First-principles data

crystal & case & functional & remark & C_Q (e²qQ/h) of ⁶⁷Zn [MHz] & η$_{Q}$ \\
\hline
underdense amorphous InGaZnO$_{4}$ of density 5.53 g/cm³ & Zn atom (bonded to 4 O; 2.51 Å from the defect) at interstitial H (charge -1; as a hydroxyl; nearest metals Zn at 2.5 Å, Ga at 2.6 Å, In at 2.7 Å, Zn at 2.8 Å and Ga at 3.0 Å) & r2SCAN & such values missed their lab check; a learned potential made the glass; the structure isn't a minimum in HSE06; metals trap two of the electrons, and in HSE06 such forms are almost never as stable as charge +1; includes a lasting rearrangement of the glass & -13.7 & 0.24 \\